At the r2SCAN+rVV10 level, the ligand transfer O* + SO2Cl2 → O-SO2Cl* + Cl*, which hands Cl to a top Cu atom (originally bonded to 1 O) on bare (111) facet of Cu2O (1.24 nm² surface cell) shows a product-state length of the new Cl-Cu bond of 2.10 Å and a product-state length of the new S-O bond of 1.45 Å.